Simulation summary

| formula | case | functional | remark | maximum spin magnetic moment on a single atom [μ_B] |
|---|---|---|---|---|
| BiSeBr | neutral point defect v(Br) in a sheet, 36-atom cell | HSE06 | doubtful: differences from other cells or methods may come from unequal k-meshes, smearings or other settings | 0.100 |